First-principles data

Formula; Symmetry; Theory; Remark; Mixing enthalpy (reference states: Ag and Pd, both in space group Fm-3m) [meV per atom]
AgPd3; Pm-3m; PBE; doubtful; -27.18